Calculated properties

Formula & System & Theory & Remark & Shortest O-Si distance from the solute [Å] & Shortest O-Ti distance from the solute [Å] & Shortest O-Mo distance from the solute [Å] & Atoms-in-molecules (AIM) charge of the O solute atom [e] & Oxygen solute atomic volume from Voronoi analysis [Å^3] \\
\hline
interstitial O at the coincidence interface of tetragonal MoSi2(110) with TiN(001) & solute at its lowest-energy site, one per 1.06 nm², with TiN strained 2.7% and -3.8% to fit a 6:12 surface-cell match at 1.7° rotation & r2SCAN & an idealized interface, with no sites tried inside the TiN & 1.74 & 2.12 & 2.37 & -1.64 & 10.3 \\